First-principles data

According to PBEsol ΔSCF on r²SCAN+rVV10 geometries, a C atom (in C4H10AlO2; bonded to H, O and 2 C) of the adsorbed product of the step O-AlMe(OiPr)* + H2O2 → O-Al(OMe)(OiPr)* + H2O (earlier: AlMe2(OiPr) monomer binds at O-H and loses Me as CH4) on α-Al₂O₃ (0001) (hydroxylated, bridging OH: 15.3 nm⁻²) (coverage 0.73 per nm²) (remark: its lab check passed, but had no case like this; the product may have lower forms) has a binding energy Eb of the carbon 1s level with respect to the vacuum level of the surface without adsorbates (calibrated to one measured line) of 290.14 eV. At the HSE06 ΔSCF on r²SCAN geometries level, Al replacing C in 4H-SiC (4H polytype, charge -1, on the C site with 4 Si at 1.89 Å, atom: Si with 3 C at 1.89 Å and 1 Al at 2.18 Å, 2.2 Å from the defect) (remark: such values missed their lab check; metastable, as the same atoms form a lower defect; the frozen core may make Si's shifts 10 to 20% too large) shows a silicon 2p core-electron binding energy minus its value at the same site in the defect-free lattice of -1.76 eV and a Si 2p BE shift referenced to the mean over Si sites in the pristine host of -1.74 eV. According to HSE06, vanadium replacing Ge in rutile GeO₂ (charge -1, spin 1, about D2h symmetry, nucleus: O with 3 Ge at 1.86 to 1.93 Å, 3.46 Å from the atom with the most spin, mean of 4 alike) has a ¹⁷O HFC principal value Aii (lowest in magnitude) of -1.40 MHz, an oxygen-17 hyperfine interaction tensor eigenvalue with the middle absolute value of -1.74 MHz, a ¹⁷O principal hyperfine coupling constant (largest in magnitude) of -2.34 MHz and a core correction A1c to the ¹⁷O Fermi-contact hyperfine coupling of 0.09 MHz. According to r²SCAN, interstitial C in Nb₂N (P3̄1m, trigonal) (most stable site, C takes a site of N and pushes that atom out, C next to 6 Nb, host N displaced off the lattice sites, C taken from CH4 with release of H2) (remark: not checked against measurements; the lowest interstitial has a host atom off its site, which may take a high barrier to reach; in the undisturbed crystal it would dissolve less, bind to vacancies more strongly and perhaps move faster) has a dissolution energy neglecting zero-point vibrations of 0.75 eV and a dissolution energy including zero-point vibrational energy of 0.20 eV. According to DD-PBE0 on HSE06 geometries, Y replacing Hf complexed with W replacing Hf in monoclinic HfO₂ (P2₁/c, monoclinic) (charge -1, spin 1, about C1 symmetry, nucleus: Hf with 7 O at 2.05 to 2.25 Å, 3.41 Å from the atom with the most spin) (remark: hardly checked against measurements for such a metal; the isotropic part lacks core polarization) has an isotropic hyperfine coupling constant of ¹⁷⁷Hf of 7.82 MHz and an axial part (A∥ − A_iso)/2 of the ¹⁷⁷Hf hyperfine tensor of -0.24 MHz. At the r²SCAN-D4//ωB97X-D3(BJ) level, the gas-phase addition Rh(Me-amd)(CO)₂ + CH₃CH₂I = Rh(Me-amd)(C₂H₅)I(CO)₂ (Me-amd: N,N'-dimethylacetamidinate) (remark: the same calculation in ωB97M-V missed its lab check on activation energies; backside and radical paths weren't searched) shows a ΔH‡ (298 K, singlet path, vs. separated reactants) of 132.6 kJ/mol. According to HSE06-D3(BJ) on r²SCAN+rVV10 geometries, one N guest atom on free-standing monolayer 1H-MoS₂ in which one S of the top face is swapped for O (where it lands from above) has a total m_spin of 1 μB and a calculated E_gap(Γ) for a sheet supercell of 81 atoms of 1.48 eV. According to RPBE on r²SCAN geometries, diffusion of interstitial Mn in Ta₂AlC (P6₃/mmc, hexagonal) has a m_Mn, lowest-energy state of 2.03 μB. At the RPBE level, diffusion of the pair of substitutional S and a vacancy on Sc sites along the Σ5 (210)[001] symmetric tilt grain boundary in L12 Al3Sc (remark: not checked against measurements; a path might leave an antisite behind; a lower path may exist) shows an energy barrier to migration along [12̄0] of 1.94 eV. At the HISS level, the oxygen interstitial (O_i) in the vicinity of the SiO₂–4H-SiC(112̄0) interface (1.7 Å into the amorphous SiO2 from interface 1, bonded to 1 O + 1 Si at charge 0, bonded to 2 Si at charge -2) (remark: one site in one model; its rebonding leaves an atom further out short of a bond; its depth differs with its charge; the same calculation in HSE06 missed its lab check) shows a defect level (0/-1) above EV of 4H-SiC of 0.74 eV and a defect level (-1/-2) above EV of 4H-SiC of 2.29 eV. According to LDA on r²SCAN+rVV10 geometries, the TiN/o-HfO₂/TiN stack in short circuit ((001)-oriented Pca2_1 film, Ti-terminated (111) electrodes) (8 cation planes thick, rock-salt TiN strained to fit the film, abrupt single-domain model, polarization counted from cubic fluorite, with 1/2 O added and 1/2 H added for each outermost cation at its top interface, at the top electrode) (remark: the same calculation in r2SCAN+rVV10 missed its lab check; includes any change in the interface's bonding) has a ΔφBn on switching P from pointing toward the electrode to pointing away from it of -0.09 eV. According to HSE06 at r²SCAN's lattice, interstitial H complexed with a S vacancy in zinc-blende ZnS (F4̄3m, cubic) (charge +1, C2v symmetry, local vibrational mode: the highest of 3, an asymmetric Zn-H-Zn stretch) (remark: rough, as the stretch pulls hard on its neighbours) has a vibrational wavenumber in the harmonic approximation using a cell with 64 sites and a single k point of 1165 cm^-1. At the r²SCAN level, Se on O's site in bixbyite In2O3 (Ia-3) (charge +4, Se relaxed off the site, like an interstitial beside a vacancy) shows a Se off-site displacement Δr of 1.78 Å. According to CCSD(T)//ωB97X-D3(BJ), the gas-phase ion-pair formation e⁻ + AlMe2(NEt2) → AlMe2⁻ + NEt2⁺ (rearranged) + e⁻ (remark: not checked against measurements) has a thermochemical threshold at 0 K of 8.26 eV. At the r²SCAN on HSE06 geometries level, Se on a lattice site complexed with S on a lattice site in diamond cubic Si (charge +1, spin 1/2, about C3v symmetry, nucleus: Si with 4 Si at 2.35 to 2.37 Å, 5.9 Å from the atom with the most spin, mean of 6 alike) (remark: probably depends on the cell's size; sensitive to the k-mesh) shows an atomic spin population (Voronoi partitioning) of 0.007 electrons. According to PBEsol, the band of the antisymmetric N-C stretch of CH3 bonded to N (3 modes per cell) at the reacting site after the step Ge-H* + Hf(NMe2)4 → Ge-Hf(NMe2)3* + HNMe2 on H-saturated Ge(100)-2×1 (two H per dimer, one on each Ge) (1.3 nm² cell) (remark: the product may have lower forms) has an average length of the stretching bonds of 1.443 Å.